Computed values

DD-PBE0 on HSE06 geometries run on gallium nitride, F-for-N substitution next to a Mn-for-Ga substitution, charge -1, spin 5/2, about C1 symmetry, nucleus: Ga with 3 N at 1.96 to 2.03 Å and 1 F at 2.13 Å, 3.17 Å from the atom with the most spin finished: ⁶⁹Ga quadrupolar coupling constant C_Q = 23.7 MHz, atomic spin population (Voronoi partitioning) = 0.030 electrons
PBEsol on HSE06 geometries run on β-Ga2O3 (C2/m), Cl on O's site next to Li on Ga's site, charge 0, spin 1/2, on the Ga site with 4 O at a mean 1.84 Å and the O site with 3 Ga at a mean 1.91 Å, about C1 symmetry, nucleus: Ga with 4 O at 1.83 to 1.86 Å, 3.28 Å from the atom with the most spin (remark: the sign means little, as η is near 1) finished: ⁶⁹Ga quadrupolar coupling constant C_Q = 17.4 MHz